Simulation summary

With DFT-HSE06, we obtain for sulfur substituting for chlorine (S(Cl)) in orthorhombic AgCsCl2 (on the 4c site with fractional coordinates (0, 0.72, 0.25)) (remark: further charges may be stable) a transition level above valence band (0/-1) of 1.21 eV and a transition level below conduction band (0/-1) of 2.58 eV.

Calculations on double perovskite IrLuBa2O6(110) surface (terminated by 2 O, with Ba2LuIrO2 beneath) with DFT-r2SCAN yield a tensile surface stress averaged over directions of 0.2 N/m.

Calculations on Ba2YbB2O6Cl in P2_1/m with DFT-r2SCAN yield a nearest neighbours (B–O) of 1.35 Å, a nearest neighbours (Yb–O) of 2.22 Å, a nearest neighbours (Ba–O) of 2.63 Å and a nearest neighbours (Ba–Cl) of 3.17 Å.

With r2SCAN with HSE06 band edges, we obtain for the arsenic vacancy (V(As)) in ZnAs in Pbca a unpaired electrons (charge +1) of 0.00, a unpaired electrons (charge -1) of 0.00, a unpaired electrons (charge -2) of 1 and a unpaired electrons (charge -3) of 0.00.

Calculations on V2NbB4(011) surface in Immm (terminated by a half layer of Nb, with V beneath) with DFT-r2SCAN yield a tensile surface stress averaged over directions of 2.3 N/m.

Calculations on the (11-20) surface plane of mcconnellite (CrCuO2) (CrCuO2-terminated, with CrCuO2 beneath) with r2SCAN+U yield an empty surface states below conduction bottom of 0.78 eV and a tensile surface stress averaged over directions of 0.5 N/m.

Calculations on the neutral titanium vacancy (V(Ti)) in SnTi3C in Cmcm (Wyckoff position 8f (0, 0.38, 0.04), in the Ti-rich limit) with DFT-r2SCAN yield a unrelaxed formation energy of 3.89 eV and a change of net moment of 0.0 μB.

Calculations on diffusion of the Ga(Al)-V(Al) complex in AlAs (triply negative) with DFT-HSE06 yield a migration barrier (in all three dimensions) of 1.91 eV and a top of the highest hop in which the guest moves of 1.91 eV.

Calculations on antisite copper on the silver sublattice (Cu(Ag)) in Al2CuAgO4 in P-6m2 (in the growth regime where the defect forms most readily) with r2SCAN with HSE06 band edges yield a formation energy with Fermi level at valence band top (charge 0) of -0.02 eV.

With DFT-r2SCAN, we obtain for a dilute Sn impurity in CoMnGe in P3m1 (remark: it replaces Ge) a heat of solution at saturation of 0.79 eV and a change of volume of 7.9 Å³ per solute atom.

Calculations on the (100) surface of Heusler Rh2CuSn in Fm-3m (ending in half a plane of Rh over CuSn) with DFT-r2SCAN yield an outer atoms move out from slab middle (Rh) of -0.28 Å.

Calculations on the (011) surface of BiAsO4 in P21/c (ending in O over O and BiAs) with DFT-r2SCAN yield an outer atoms move out from slab middle (O) of -0.04 Å.

Calculations on omega-Al7Cu2Fe(101) surface (CuAl-terminated, with Al beneath) with DFT-r2SCAN yield a tensile surface stress averaged over directions of -0.2 N/m.

Calculations on the neutral boron vacancy (V(B)) in MnB4 in Pnnm (4g position, fractional coordinates 0.23, 0.68, 0, B-rich chemical potential) with DFT-r2SCAN yield a formation energy of 1.34 eV.

With DFT-HSE06, we obtain for gallium substituting for magnesium adjacent to gallium substituting for magnesium (Ga(Mg)–Ga(Mg)) in MgO a transition level above valence band (+2/0) of 5.26 eV, a transition level below conduction band (+2/0) of 1.28 eV, a transition level above valence band (0/-2) of 5.95 eV and a transition level below conduction band (0/-2) of 0.59 eV.

With DFT-r2SCAN, we obtain for Ir2LaSi(010) surface in Cmcm (Ir-terminated, with La beneath) an outer atoms move out from slab middle (Ir) of -0.18 Å.